Q: What does DFT (PBEsol) give for a Mg atom occupying a Mn lattice site (Mg(Mn)) in RbMnSb (P4/nmm) (1 in every 8, with -1.5% equibiaxial strain parallel to (001) in the ordered crystal's frame)?
A: The ΔE_sub is -0.92 eV.

Task: estimate the PET-OMat-S (machine-learned potential) result for Al substituting for Zn (next to 12 Zn) in MoZn7 (Fm-3m) (1 in 28).
Answer: ΔE_sub 0.17 eV

Task: estimate the DFT (r2SCAN) result for an Al atom occupying a Sn lattice site (Al(Sn)) in Sn₂GeSiO₈ (Cmmm) (1/4 substitution) (remark: doubtful).
Answer: ΔE_sub -2.25 eV

Q: What does DFT (PBE) give for an O atom occupying a B lattice site (O(B)) in Mo₃B (Cmcm) (1/6 substitution)?
A: The ΔE_sub is -0.24 eV.

Task: estimate the DFT (PBEsol) result for an Al atom occupying a Zn lattice site (Al(Zn)) in ordered Mg₀.₇₅Zn₀.₂₅S (P6̄m2) (1/4 substitution).
Answer: ΔE_sub 0.26 eV

Task: estimate the DFT (LDA) result for As substituting for C (site 1 of 4) in GeSi3C4 (P3m1) (1 in 16) (remark: doubtful: it includes the strain energy of another functional's geometry).
Answer: ΔE_sub 3.73 eV

Task: estimate the PBE+D3 result for a Si atom occupying an Al lattice site (Si(Al)) in InGaAlN₃ (P3m1) (1/4 substitution) (remark: doubtful: it includes the strain energy of another functional's geometry).
Answer: ΔE_sub 1.61 eV

Task: estimate the revTPSS result for a Ta atom occupying a Mo lattice site (Ta(Mo)) in W₂MoSi₆ (C222) (1/4 substitution) (remark: doubtful: it includes the strain energy of another functional's geometry).
Answer: ΔE_sub 0.07 eV

Task: estimate the DFT (PBEsol) result for a P atom occupying a Si lattice site (P(Si)) in TaSiC₂ (R3m) (1/7 substitution) (remark: doubtful: it includes the strain energy of another functional's geometry).
Answer: ΔE_sub 0.93 eV

Q: What does SevenNet-0 (machine-learned potential) give for a Cl atom occupying a S lattice site (Cl(S)) (next to 3 Re) in SnReS₄ (P6̄m2) (1/16 substitution) (remark: doubtful: it includes the strain energy of another functional's geometry)?
A: The ΔE_sub is -0.10 eV.

Q: What does DFT (LDA) give for a Nb atom occupying a Si lattice site (Nb(Si)) in rutile-type SiO₂ (1/8 substitution) (remark: doubtful)?
A: The ΔE_sub is 2.85 eV.

Task: estimate the DFT (PBEsol) result for a Si atom occupying a Ga lattice site (Si(Ga)) (next to 3 As and 1 P) in In₆Ga₂PAs₇ (Pm) (1/4 substitution) (remark: doubtful).
Answer: ΔE_sub 1.01 eV

Task: estimate the DFT (PBE) result for a Ti atom occupying an Al lattice site (Ti(Al)) in InAlO₃ (R32) (1/8 substitution).
Answer: ΔE_sub 0.57 eV

Task: estimate the SevenNet-0 (machine-learned potential) result for a N atom occupying a S lattice site (N(S)) in Li₅CuO₂S (P4/mmm) (1/4 substitution).
Answer: ΔE_sub 3.46 eV

Q: What does SevenNet-0 (machine-learned potential) give for B substituting for C (site 2 of 2) in Nb6AlSiC4 (P-6m2) (1 in 16)?
A: The ΔE_sub is -0.04 eV.

Task: estimate the MACE-MPA-0 (machine-learned potential) result for an Al atom occupying a Si lattice site (Al(Si)) (next to 2 Co and 2 Ni) in CoNi₂Si₆ (Immm) (1/24 substitution).
Answer: ΔE_sub -0.37 eV

Q: What does DFT (r2SCAN) give for a N atom occupying an O lattice site (N(O)) (site 3 of 3) in Ta₂O₅ (Cmmm) (1/20 substitution)?
A: The ΔE_sub is 4.70 eV.

Q: What does DFT (LDA) give for Hf substituting for Zr in Zr2CS MAX phase (P63/mmc) (1 in 16) (remark: doubtful: it includes the strain energy of another functional's geometry)?
A: The ΔE_sub is 0.07 eV.

Task: estimate the PBE+D3(BJ) result for Ga substituting for Si (site 3 of 4) in SnSi4Ge5 (Cm) (1 in 12) (remark: doubtful: it includes the strain energy of another functional's geometry).
Answer: ΔE_sub 0.06 eV

Task: estimate the DFT (PBE) result for a Ga atom occupying a Si lattice site (Ga(Si)) (next to 3 Hf and 6 Rh) in Hf₃Rh₃Si₂Ge (P3) (1/6 substitution) (remark: doubtful: it includes the strain energy of another functional's geometry).
Answer: ΔE_sub 0.56 eV

Task: estimate the DFT (r2SCAN) result for S at a substitutional site (S(Se)) in trigonal Se (1/27 substitution) (remark: doubtful: it includes the strain energy of another functional's geometry).
Answer: ΔE_sub 0.12 eV

Task: estimate the DFT (PBEsol) result for Ni substituting for Co in hcp Co (P63/mmc) (1 in 36).
Answer: ΔE_sub -0.05 eV

Task: estimate the optB88-vdW result for Sn substituting for Ga in GaAlBi2 (P-4m2) (1 in 8) (remark: doubtful: it includes the strain energy of another functional's geometry).
Answer: ΔE_sub 0.26 eV

Q: What does r²SCAN+rVV10 give for a Se atom occupying a C lattice site (Se(C)) in Hf₂TiCN₂ (P3m1) (1/4 substitution) (remark: doubtful: it includes the strain energy of another functional's geometry)?
A: The ΔE_sub is 2.41 eV.